Computed values

When ScPd (space group Fm-3m) is calculated with r2SCAN meta-GGA, the transport spin polarization (negative if minority spins dominate) is 0.00 %, the minimum directional plasma frequency is 5.46 eV, the maximum plasma frequency over all directions is 5.46 eV, the ρλ is 9.5 10⁻¹⁶ Ω m², the resistivity × electron MFP, best axis is 9.5 10⁻¹⁶ Ω m² and the ρλ figure of merit along the least favorable axis is 9.5 10⁻¹⁶ Ω m².